First-principles data

When the Cd-S pair (Cd(Ga)–S(N)) in wurtzite gallium nitride (P6₃mc) (charge +1, spin 1/2, about C1 symmetry, nucleus: Ga with 4 N at 1.93 to 1.95 Å, 1.95 Å from the atom with the most spin, the lower in isotropic coupling's size of 2 such) is calculated with HSE (remark: the isotropic part lacks core polarization), the ⁶⁹Ga isotropic hyperfine coupling is -82.3 MHz and the anisotropic part (A∥ − a_iso)/2 of the ⁶⁹Ga hyperfine interaction is 1.84 MHz.
When Re on Ga's site in beta-Ga2O3 (C2/m) (charge +1, spin 3/2, on the Ga site with 6 O at a mean 2.00 Å, about Cs symmetry, nucleus: Ga with 6 O at 1.91 to 2.14 Å, 3.15 Å from the atom with the most spin, mean of 2 alike) is calculated with r2SCAN on HSE06 geometries (remark: the isotropic part lacks core polarization; in a test radical the isotropic part was over 25% off the all-electron value), the ⁶⁹Ga isotropic hyperfine coupling is 43.1 MHz and the anisotropic part (A∥ − a_iso)/2 of the ⁶⁹Ga hyperfine interaction is 1.08 MHz.